r²SCAN+rVV10 gives SrV2O6(100) on top of GaS(0001) a W_sep of 0.121 J m-2, a minimum interfacial distance of 3.01 Å and an interface dipole of 0.415 eV.

r²SCAN+rVV10 predicts that Au(100) on top of AlO2H(100) (remark: this method failed a lab check: work of separation) has a W_sep of 0.474 J m-2.

r²SCAN+rVV10 predicts that Bi2Al4O9(001) on top of tetragonal BaTiO3(100), fit 2 has a W_sep of 0.969 J m-2, a minimum interfacial distance of 2.01 Å and an interface dipole of -1.10 eV.

r²SCAN+rVV10 gives tungsten carbide-type MoC(10−10) with a Mo(110) overlayer a W_sep of 5.96 J m-2, an effective work of adhesion min(W_sep, 2γ_metal) of 5.96 J m-2, an equilibrium contact angle of 39.8 ° and a metal–substrate distance of 1.56 Å.